DFT results

HZO (No. 7), defect pair of a substitutional aluminum impurity at the hafnium site and a substitutional gallium impurity at the hafnium site, polar orthorhombic phase, Hf and Zr in alternate (001) planes, charge -1, spin 1/2, about C1 symmetry, nucleus: O with 1 Al at 1.85 Å and 1 Zr at 2.22 Å, with the most spin by HSE06 (remark: this charge is never the stable one) => principal ¹⁷O hyperfine value (smallest in size) 64.2 MHz, principal ¹⁷O hyperfine value (middle in size) 64.8 MHz, principal ¹⁷O hyperfine value (largest in size) -274 MHz, core-polarization part of the isotropic ¹⁷O hyperfine coupling 96.8 MHz
monoclinic hafnia, defect pair of a substitutional sulfur impurity at the oxygen site and a substitutional zirconium impurity at the hafnium site, charge +1, spin 1/2, on the O site with 3 Hf at a mean 2.08 Å, about C1 symmetry, nucleus: O with 1 Zr at 2.06 Å and 2 Hf at 2.10 to 2.15 Å, 3.0 Å from the atom with the most spin by HSE06 (remark: this charge is never the stable one) => principal ¹⁷O hyperfine value (smallest in size) -2.24 MHz, principal ¹⁷O hyperfine value (middle in size) -2.28 MHz, principal ¹⁷O hyperfine value (largest in size) -13.8 MHz, core-polarization part of the isotropic ¹⁷O hyperfine coupling 3.00 MHz
m-zirconium dioxide, defect pair of a substitutional gallium impurity at the zirconium site and a substitutional scandium impurity at the zirconium site, charge -1, spin 1/2, about C1 symmetry, nucleus: O with 3 Zr at 2.05 to 2.20 Å, 2.73 Å from the atom with the most spin by HSE06 (remark: this charge is never the stable one) => principal ¹⁷O hyperfine value (smallest in size) -2.14 MHz, principal ¹⁷O hyperfine value (middle in size) -2.49 MHz, principal ¹⁷O hyperfine value (largest in size) -24.9 MHz, core-polarization part of the isotropic ¹⁷O hyperfine coupling 6.22 MHz
B1 magnesia, defect pair of a substitutional boron impurity at the magnesium site and a substitutional boron impurity at the magnesium site, charge +1, spin 1/2, about C2 symmetry, nucleus: O with 1 B at 1.49 Å and 5 Mg at 2.10 to 2.38 Å, 1.49 Å from the atom with the most spin, mean of 2 alike by HSE06 (remark: this charge is never the stable one) => principal ¹⁷O hyperfine value (smallest in size) -12.8 MHz, principal ¹⁷O hyperfine value (middle in size) -12.9 MHz, principal ¹⁷O hyperfine value (largest in size) -41.8 MHz, core-polarization part of the isotropic ¹⁷O hyperfine coupling 7.08 MHz
corundum (aluminum oxide), defect pair of a substitutional chlorine impurity at the oxygen site and a substitutional fluorine impurity at the oxygen site, charge -1, spin 1/2, about C1 symmetry, nucleus: O with 4 Al at 1.83 to 2.14 Å, 3.34 Å from the atom with the most spin by HSE06 (remark: this charge is never the stable one) => principal ¹⁷O hyperfine value (smallest in size) -34.7 MHz, principal ¹⁷O hyperfine value (middle in size) -34.9 MHz, principal ¹⁷O hyperfine value (largest in size) -46.6 MHz, core-polarization part of the isotropic ¹⁷O hyperfine coupling 2.45 MHz
α-quartz silicon dioxide (No. 154), defect pair of a substitutional germanium impurity at the silicon site and a substitutional sulfur impurity at the oxygen site, charge +1, spin 1/2, about C1 symmetry, nucleus: O with 2 Si at 1.62 to 1.63 Å, 3.04 Å from the atom with the most spin by HSE06 => principal ¹⁷O hyperfine value (smallest in size) -7.74 MHz, principal ¹⁷O hyperfine value (middle in size) -7.78 MHz, principal ¹⁷O hyperfine value (largest in size) -21.5 MHz, core-polarization part of the isotropic ¹⁷O hyperfine coupling 3.45 MHz
rutile (titania), substitutional osmium impurity at the titanium site, charge +1, spin 3/2, about D2h symmetry, nucleus: O with 3 Ti at 1.89 to 2.01 Å, 4.61 Å from the atom with the most spin, mean of 4 alike by HSE06 => principal ¹⁷O hyperfine value (smallest in size) 0.01 MHz, principal ¹⁷O hyperfine value (middle in size) -0.11 MHz, principal ¹⁷O hyperfine value (largest in size) -0.64 MHz, core-polarization part of the isotropic ¹⁷O hyperfine coupling 0.08 MHz